At the r²SCAN level, trigonal Na$_{3}$In$_{3}$SeS$_{5}$ in P31m, No. 157 (0.5 GPa) shows a lowest q = 0 optical phonon frequency ν$_{opt}$ (minus sign if imaginary) of 84.02 cm-1.
According to Stillinger-Weber (force field), orthorhombic CdHg$_{3}$STe$_{3}$ in Amm2, No. 38 (+1.6% (001) biaxial strain, out-of-plane dimension fixed) has a lowest q = 0 optical phonon frequency ν$_{opt}$ (minus sign if imaginary) of 42.50 cm-1.
At the rVV10 level, monoclinic Pt$_{3}$TeS$_{5}$ in Cm, No. 8 ([010] axis strained uniaxially by +1.5%) shows a lowest q = 0 optical phonon frequency ν$_{opt}$ (minus sign if imaginary) of 56.38 cm-1.
According to GGA-PBEsol, monoclinic SrAgO$_{2}$ in C2/m, No. 12 has a lowest q = 0 optical phonon frequency ν$_{opt}$ (minus sign if imaginary) of 64.04 cm-1.
At the GGA-PBEsol level, tetragonal EuCa$_{3}$Zn$_{2}$ in P4mm, No. 99 shows a lowest q = 0 optical phonon frequency ν$_{opt}$ (minus sign if imaginary) of 46.59 cm-1.
At the rVV10 level, monoclinic CuBrCl in P2$_{1}$/m, No. 11 (lattice parameters set to AgBrCl values) shows a lowest q = 0 optical phonon frequency ν$_{opt}$ (minus sign if imaginary) of 38.37 cm-1.
At the HSEsol level, hexagonal MgPd$_{2}$Cd$_{3}$ in P6/mmm, No. 191 shows a lowest q = 0 optical phonon frequency ν$_{opt}$ (minus sign if imaginary) of -44.37 cm-1.
At the MACE-MPA-0 (machine-learned potential) level, tetragonal germanium disulphide (GeS$_{2}$) in I-42d, No. 122 (ε$_{biax}$ = -1.2% in the (110) plane) shows a lowest q = 0 optical phonon frequency ν$_{opt}$ (minus sign if imaginary) of 82.25 cm-1.
At the PET-OMat-S (machine-learned potential) level, WC-type tantalum(IV) carbide in P-6m2, No. 187 shows a lowest q = 0 optical phonon frequency ν$_{opt}$ (minus sign if imaginary) of 413.7 cm-1.
At the PET-MAD-S 1.6 (machine-learned potential) level, tetragonal Zr$_{2}$TiAg in P4$_{2}$/mmc, No. 131 shows a lowest q = 0 optical phonon frequency ν$_{opt}$ (minus sign if imaginary) of 87.25 cm-1.
According to HSE06, tetragonal HfZr$_{2}$Ru$_{3}$ in P4/mmm, No. 123 (-4.5% [001] uniaxial strain, lateral dimensions fixed) has a lowest q = 0 optical phonon frequency ν$_{opt}$ (minus sign if imaginary) of 88.73 cm-1.
At the MACE-MPA-0+D3(BJ) (machine-learned potential) level, Cd3In2GaP3Se3 in Cm (at 1 GPa) shows a lowest q = 0 optical phonon frequency ν$_{opt}$ (minus sign if imaginary) of 41.53 cm-1.
At the MACE-MPA-0 (machine-learned potential) level, trigonal Cd$_{3}$Hg$_{5}$S$_{6}$Se$_{2}$ in P3m1, No. 156 shows a lowest q = 0 optical phonon frequency ν$_{opt}$ (minus sign if imaginary) of 13.71 cm-1.
According to GGA-PBEsol, orthorhombic Hf$_{4}$PdAg in Cmmm, No. 65 has a lowest q = 0 optical phonon frequency ν$_{opt}$ (minus sign if imaginary) of 50.13 cm-1.
At the r²SCAN level, ordered In0.2Ga0.2Al0.6P in Imm2, orthorhombic (+1% (001) biaxial strain, out-of-plane dimension fixed) shows a lowest q = 0 optical phonon frequency ν$_{opt}$ (minus sign if imaginary) of 69.42 cm-1, a mean electronic dielectric constant ε$_{∞}$ of 8.196 and a static refractive index n(0) averaged over directions of 2.863.
At the GGA-PBEsol level, trigonal Ta$_{5}$VCN$_{2}$ in P3m1, No. 156 shows a lowest q = 0 optical phonon frequency ν$_{opt}$ (minus sign if imaginary) of 53.92 cm-1, an e-ph resistivity at 300 K (I ∥ ab) of 27.95 micro-ohm cm, a c-axis ρ$_{e}$-ph at 300 K of 26.79 micro-ohm cm, a λ of 0.481 and an electron mean free path at 300 K of 4.900 nm.
At the LDA level, tetragonal LaFe$_{2}$Ge$_{2}$ in I4/mmm, No. 139 shows a lowest q = 0 optical phonon frequency ν$_{opt}$ (minus sign if imaginary) of 126.6 cm-1.
At the PET-OMat-S+D3(BJ) (machine-learned potential) level, monoclinic Li$_{2}$TeIBr$_{5}$ in Cm, No. 8 shows a lowest q = 0 optical phonon frequency ν$_{opt}$ (minus sign if imaginary) of 60.79 cm-1.
According to GGA-PBEsol, Ta2MoCN2 in Pm, monoclinic has a lowest q = 0 optical phonon frequency ν$_{opt}$ (minus sign if imaginary) of 134.6 cm-1, a λ of 0.214 and an electron mean free path at 300 K of 15.19 nm.
At the HSE06 level, orthorhombic BaZnAgSnGe in Imm2, No. 44 shows a lowest q = 0 optical phonon frequency ν$_{opt}$ (minus sign if imaginary) of 35.24 cm-1.
At the GGA-PBEsol level, triclinic Zn$_{6}$S$_{2}$Te$_{3}$Se in P1, No. 1 shows a lowest q = 0 optical phonon frequency ν$_{opt}$ (minus sign if imaginary) of 49.35 cm-1.
At the PET-OMat-S (machine-learned potential) level, full-Heusler MnFe$_{2}$Si (ε$_{biax}$ = -0.8% in the (110) plane) shows a lowest q = 0 optical phonon frequency ν$_{opt}$ (minus sign if imaginary) of 270.6 cm-1.
At the GGA-PBEsol level, orthorhombic Sr$_{2}$Y$_{2}$CuAgSe$_{6}$ in Amm2, No. 38 shows a lowest q = 0 optical phonon frequency ν$_{opt}$ (minus sign if imaginary) of 42.20 cm-1, a mean electronic dielectric constant ε$_{∞}$ of 7.888 and a static refractive index n(0) averaged over directions of 2.808.
According to SevenNet-0 (machine-learned potential), trigonal CaZrP$_{2}$O$_{8}$ in P-3m1, No. 164 has a lowest q = 0 optical phonon frequency ν$_{opt}$ (minus sign if imaginary) of -97.17 cm-1.